Calculated properties

ordered AlP0.75As0.25 in No. 25
functional: PET-OMat-S (machine-learned potential)
G_VRH: 44.76 GPa
modulus of elasticity (Hill average): 112.9 GPa
Poisson's ratio (Voigt–Reuss–Hill average): 0.262
Vickers hardness HV from an empirical formula: 6.759 GPa
polycrystalline longitudinal elastic wave velocity vl: 7.215 km s⁻¹
speed of sound (shear waves, polycrystal): 4.101 km s⁻¹

W2NbMo in No. 2
functional: SevenNet-l3i5 (machine-learned potential)
G_VRH: 63.89 GPa
modulus of elasticity (Hill average): 177.1 GPa
max. Γ phonon freq. (computed cell): 215.2 cm-1
WMo–WNb mixing energy (P21/m endmembers as reference): -2.203 meV atom⁻¹
Poisson's ratio (Voigt–Reuss–Hill average): 0.386
polycrystalline longitudinal elastic wave velocity vl: 4.956 km s⁻¹

ordered Zn0.25Hg0.75Se0.25Te0.75 in No. 160
functional: PET-OMat-S (machine-learned potential)
G_VRH: 14.91 GPa
modulus of elasticity (Hill average): 39.37 GPa
C11: 59.97 GPa
C12: 25.97 GPa
C13: 22.37 GPa
C33: 66.74 GPa

Li3Y6Al2In in Immm
functional: PET-OMat-S (machine-learned potential)
G_VRH: 29.74 GPa
modulus of elasticity (Hill average): 73.64 GPa
Poisson's ratio (Voigt–Reuss–Hill average): 0.238
polycrystalline longitudinal elastic wave velocity vl: 4.635 km s⁻¹
speed of sound (shear waves, polycrystal): 2.718 km s⁻¹
elastic-constant Debye temperature TD: 307.4 K

KTlI2 in No. 160
functional: PET-OMat-S (machine-learned potential)
G_VRH: 5.18 GPa
modulus of elasticity (Hill average): 13.53 GPa
C11: 16.35 GPa
C12: 8.01 GPa
C13: 8.61 GPa
C33: 22.95 GPa

ordered Al0.6Ga0.4Sb0.4As0.6 in No. 8
functional: DFT (PBEsol)
G_VRH: 35.89 GPa
modulus of elasticity (Hill average): 90.50 GPa
max. Γ phonon freq. (computed cell): 349.4 cm-1
Al5Sb2As3–Ga5Sb2As3 mixing energy (Cm endmembers as reference): -9.920 meV atom⁻¹
Poisson's ratio (Voigt–Reuss–Hill average): 0.261
Vickers hardness HV from an empirical formula: 5.420 GPa

ZnAsInS4 in Imma
functional: DFT (PBEsol)
G_VRH: 28.95 GPa
modulus of elasticity (Hill average): 77.19 GPa
Poisson's ratio (Voigt–Reuss–Hill average): 0.333
polycrystalline longitudinal elastic wave velocity vl: 5.117 km s⁻¹
speed of sound (shear waves, polycrystal): 2.561 km s⁻¹

Cs2HfCl4Br2 in No. 139
functional: SevenNet-l3i5 (machine-learned potential)
G_VRH: 3.57 GPa
modulus of elasticity (Hill average): 9.43 GPa
C11: 13.80 GPa
C12: 5.83 GPa
C13: 6.83 GPa
C33: 11.75 GPa

ordered Sc0.75In0.25N in No. 47
functional: PET-OMAD-S (machine-learned potential)
G_VRH: 129.5 GPa
modulus of elasticity (Hill average): 318.3 GPa
Poisson's ratio (Voigt–Reuss–Hill average): 0.229
polycrystalline longitudinal elastic wave velocity vl: 8.173 km s⁻¹
speed of sound (shear waves, polycrystal): 4.845 km s⁻¹
elastic-constant Debye temperature TD: 707.6 K

Mo2Co3Ag in No. 187
functional: MACE-MPA-0 (machine-learned potential)
G_VRH: 46.94 GPa
modulus of elasticity (Hill average): 129.4 GPa
C11: 258.2 GPa
C12: 179.7 GPa
C13: 117.9 GPa
C33: 259.6 GPa

TaWCo6 in No. 123
functional: MACE-MPA-0 (machine-learned potential)
G_VRH: 132.8 GPa
modulus of elasticity (Hill average): 337.1 GPa
C11: 382.5 GPa
C12: 176.4 GPa
C13: 177.4 GPa
C33: 368.1 GPa

YZrIn in No. 107
functional: MACE-MPA-0 (machine-learned potential)
G_VRH: 28.82 GPa
modulus of elasticity (Hill average): 75.69 GPa
C11: 102.4 GPa
C12: 32.47 GPa
C13: 64.59 GPa
C33: 83.76 GPa

CsKNaAs in No. 164
functional: MACE-MPA-0 (machine-learned potential)
G_VRH: 6.35 GPa
modulus of elasticity (Hill average): 15.59 GPa
C11: 26.58 GPa
C12: 9.70 GPa
C13: 5.16 GPa
C33: 8.39 GPa

MgZn6Se6Te in R3m
functional: PET-OMat-S+D3(BJ) (machine-learned potential)
G_VRH: 22.91 GPa
modulus of elasticity (Hill average): 60.59 GPa
C11: 93.21 GPa
C12: 39.60 GPa
C13: 34.85 GPa
C33: 107.8 GPa

Ra3SrCa2Se3Te3 in No. 8
functional: PET-MAD-S 1.6 (machine-learned potential)
G_VRH: 18.15 GPa
modulus of elasticity (Hill average): 46.51 GPa
max. Γ phonon freq. (computed cell): 173.4 cm-1
RaSrSeTe–RaCaSeTe mixing energy (R3m endmembers as reference): 1.895 meV atom⁻¹
Poisson's ratio (Voigt–Reuss–Hill average): 0.281
polycrystalline longitudinal elastic wave velocity vl: 3.298 km s⁻¹

Y2VAsO8 in No. 119
functional: PET-OMAD-S (machine-learned potential)
G_VRH: 53.41 GPa
modulus of elasticity (Hill average): 141.3 GPa
C11: 236.1 GPa
C12: 46.00 GPa
C13: 87.21 GPa
C33: 308.2 GPa

ordered Ga0.2Al0.8P in No. 82
functional: PET-MAD-S 1.6 (machine-learned potential)
G_VRH: 47.89 GPa
modulus of elasticity (Hill average): 119.7 GPa
C11: 133.5 GPa
C12: 47.21 GPa
C13: 58.46 GPa
C33: 122.8 GPa

W2IrPt in No. 47
functional: PET-OMat-S (machine-learned potential)
G_VRH: 162.3 GPa
modulus of elasticity (Hill average): 412.3 GPa
Poisson's ratio (Voigt–Reuss–Hill average): 0.270
polycrystalline longitudinal elastic wave velocity vl: 5.029 km s⁻¹
speed of sound (shear waves, polycrystal): 2.822 km s⁻¹
elastic-constant Debye temperature TD: 376.0 K

InGaAl2B2Sb6 in Cm
functional: PET-OMat-S (machine-learned potential)
G_VRH: 26.70 GPa
modulus of elasticity (Hill average): 68.43 GPa
max. Γ phonon freq. (computed cell): 517.2 cm-1
InAlBSb3–GaAlBSb3 mixing energy (P3m1 endmembers as reference): 3.818 meV atom⁻¹
Poisson's ratio (Voigt–Reuss–Hill average): 0.282
Vickers hardness HV from an empirical formula: 4.031 GPa

Ba2TiNbO6 in Fm-3m
functional: MACE-MPA-0 (machine-learned potential)
G_VRH: 87.36 GPa
modulus of elasticity (Hill average): 220.9 GPa
C11: 267.2 GPa
C12: 100.7 GPa
C44: 90.20 GPa
Poisson's ratio (Voigt–Reuss–Hill average): 0.264

Nb3VPt6Zn2 in No. 107
functional: SevenNet-0 (machine-learned potential)
G_VRH: 28.68 GPa
modulus of elasticity (Hill average): 81.88 GPa
max. Γ phonon freq. (computed cell): 198.8 cm-1
V2Pt3Zn–Nb2Pt3Zn mixing energy (P4/mmm endmembers as reference): 0.141 meV atom⁻¹
Poisson's ratio (Voigt–Reuss–Hill average): 0.428
polycrystalline longitudinal elastic wave velocity vl: 3.989 km s⁻¹

Ti3RuPd4 in No. 123
functional: MACE-MPA-0 (machine-learned potential)
G_VRH: 49.72 GPa
modulus of elasticity (Hill average): 135.0 GPa
C11: 191.8 GPa
C12: 146.4 GPa
C13: 131.4 GPa
C33: 224.8 GPa

ScAl5N6 in P-4m2
functional: PET-MAD-S 1.6 (machine-learned potential)
G_VRH: 98.08 GPa
modulus of elasticity (Hill average): 250.1 GPa
C11: 376.6 GPa
C12: 37.22 GPa
C13: 141.5 GPa
C33: 272.1 GPa

Rb2CaMgAs2 in No. 115
functional: PET-OMat-S (machine-learned potential)
G_VRH: 13.95 GPa
modulus of elasticity (Hill average): 34.47 GPa
C11: 50.30 GPa
C12: 9.24 GPa
C13: 11.68 GPa
C33: 32.64 GPa